Computed values

Calculations on the reaction Pt(MeCp)Me3 → Pt(MeCp)Me2* + Me* (dissociative adsorption) on bare Rh(111) (0.99 nm² cell) with RPBE//r2SCAN+rVV10 (remark: r2SCAN+rVV10 missed its lab check on barriers; a barrierless path may exist; a lower path may exist; its electronic state is in doubt; r2SCAN+rVV10's magnetism here may be an artefact) yield an activation barrier (from the adsorbed state) of 0.74 eV, a transition-state energy (relative to the separated reactants) of 1.34 eV, a reverse barrier of 0.22 eV and an overall barrier (largest rise from any state to a later one) of 1.34 eV. With r2SCAN+rVV10//rev-vdW-DF2, we obtain for the reaction H2O* + O* → 2 OH* on Si-terminated TaSi2(10-12) precovered with 11.8 O per nm² (1.53 nm² cell) (remark: not checked against measurements; the surface itself rearranges; the layer rearranges into a lower form than its reference; the layer has a lower arrangement that the search missed) a reaction energy (each species adsorbed separately) of -1.59 eV. With DFT (r2SCAN), we obtain for Si:In (Fd-3m, [In] = 3.9×10²⁰ cm⁻³, 0.781% of Si sites) (periodic charge-neutral doping, pristine r2SCAN lattice constants) (remark: the same calculation in HSE06 missed its lab check) a change from spin-orbit coupling in the optical effective mass (undoped host with as many holes in rigid bands) of 3 %. With RPBE//rev-vdW-DF2, we obtain for the reaction Pt(PF3)4(g) + 2 O2(g) → Pt(s) + 4 POF3(g) (remark: this method missed its lab check, putting depositions too far uphill) an electronic reaction energy of -8.79 eV, a reaction free energy with each gas at 1 bar (200 °C) of -9.27 eV, a reaction free energy with each gas at 1 bar (300 °C) of -9.37 eV and a reaction free energy with each gas at 1 bar (400 °C) of -9.45 eV. With ωB97X-D3(BJ), we obtain for the formation of IrH(CH$_2$CHCH$_2$)(CH$_3$O)(CO)$_2$ from Ir(CH$_2$CHCH$_2$)(CO)$_2$ and CH$_3$OH by gas-phase oxidative addition a reaction entropy at 298 K and 1 bar of -177.3 J/(mol K) and a zero-point contribution to the reaction enthalpy of 2.2 kJ/mol. With rev-vdW-DF2 on r2SCAN+rVV10 geometries, we obtain for the reaction Zr-O + NH3 → Zr-NH2 + H-O of one molecule with one Zr-O bond in glassy ZrSiO$_4$ (one typical reaction site, bond length 2.19 Å, first shell of the attacked Zr: 7 O, of the leaving O: 1 Si and 2 Zr at 102° and 105° to the bond) (remark: not checked against measurements; a learned potential made the glass; other bonds change too; the search is unsure in glasses with a metal; includes a lasting rearrangement of the glass) an energy of the molecule beside the bond before it reacts (relative to the free gas and the empty glass) of 0.28 eV. With r2SCAN+rVV10//rev-vdW-DF2, we obtain for Ru(CH$_2$CHCHCH$_2$) adsorbed on O-precovered Ru(10$\bar{1}$5) with 8.9 O atoms per nm² (surface cell area 1.35 nm²) (remark: the same calculation in rev-vdW-DF2 missed its lab check on clean surfaces; the layer rearranges into a higher form than its reference, and a lower one may exist; the search may have missed a lower arrangement of the layer) a formation energy (against Ru(s), CH4(g) and H2(g)) of 3.95 eV. With DFT (r2SCAN), we obtain for interstitial H near the SiO$_2$/Si$_{0.5}$Ge$_{0.5}$(001) interface, with the Si$_{0.5}$Ge$_{0.5}$ strained to Si (8.6 Å deep in Si$_{0.5}$Ge$_{0.5}$ (interface 1), coordination 1 Ge + 1 Si in charge state +1, 1 Si in charge state -1) (remark: one site in one model; shallow levels aren't counted; includes a wider rearrangement of the stack) a stable charge with the Fermi level at the VBM of Si0.5Ge0.5 of 1 e and a stable charge with the Fermi level at the CBM of Si0.5Ge0.5 of -1 e.